Calculated properties

At the r²SCAN+rVV10 level, PbCs4Ge3Br12 [Im-3m, cubic] shows a volume of 35.0 A^3/atom.